Computed values

1. CuAl$_3$ [R-3m], (11-20)-oriented surface, thickness t = 7.0 Å: MS-B86bl density of states within about 0.2 eV of the Fermi level 0.321 states/eV per atom
2. Ag$_2$Al [Cm], neutral point defect V$_{\mathrm{Ag}}$ (site 1 of 4), Al-rich case, periodic cell with 36 atoms: r2SCAN meta-GGA formation energy 0.7 eV
3. MgCd$_4$O$_5$ [I-4], (100)-oriented surface, thickness t = 7.8 Å: HSE06 hybrid DFT calculated smallest direct gap 1.168 eV
4. Rh4NiZnIn2 [P4/mmm], neutral In-on-Zn antisite (In_Zn), 32-atom cell: DFT (PBEsol) density of states within about 0.4 eV of the Fermi level 0.723 states/eV per atom, spin polarisation near the Fermi level -36.33 %, net spin moment of the cell 6.991 μB, largest spin moment on one atom 0.857 μB
5. CoNiSi [Pnma], (110) surface, 4.4 Å film: DFT (PBEsol) work function 4.9 eV
6. PtCuO$_2$ [R-3m]: DFT (PBEsol) volume 11 Å³/atom
7. Al$_4$PAsSb$_2$ [R3m], neutral point defect V$_{\mathrm{Sb}}$ (site 1 of 2), pure-element reservoirs, 32-atom supercell: TPSS (remark: doubtful: it includes the strain energy of another functional's geometry) formation energy 2.9 eV
8. Hf$_2$ZrN$_2$ [R3m]: DFT (PBEsol) lowest optical phonon at the zone centre (negative if imaginary) 69.06 cm⁻¹
9. Cu$_2$CdSiS$_2$Te$_2$ [Fmm2], (110)-oriented surface, thickness t = 11.5 Å: HSE06 hybrid DFT electron affinity 3.8 eV
10. CoPdGe$_4$ [R-3m], neutral point defect Pd$_{\mathrm{Co}}$, pure-element reservoirs, 24-atom supercell: MACE-MPA-0 (machine-learned potential) formation energy 0.0 eV
11. Pd$_5$Ag [P4/mmm], (110)-oriented surface, thickness t = 11.7 Å: optB88-vdW calculated band gap 0.0 eV
12. InGaSbBi [I212121]: HSE06 hybrid DFT calculated band gap 0.0 eV